First-principles data

HSE06 ΔSCF on r2SCAN geometries predicts that an O atom (neighbours Ga at 2.05 Å (which has 5 O), In at 2.16 Å (5 O), In at 2.21 Å (4 O), In at 2.23 Å (5 O); 2.44 Å from the defect) at an O vacancy (charge 0; the missing O was bonded to 2 In and 1 Ga; nearest metals In at 2.4 Å, In at 2.5 Å, Ga at 3.1 Å, Ga at 3.4 Å and In at 3.5 Å) in low-density a-InGaZnO<sub>4</sub> (ρ = 5.24 g/cm³) (remark: not checked against measurements; a learned potential made the glass) has a ΔBE(O 1s) relative to the O mean in the defect-free film of 0.50 eV.